DFT results

## Sr2FeTaO6 [P21/c], (010) surface, 11.2 Å film
DFT (PBEsol) results
remark: not the ground state
EA: 4.60 eV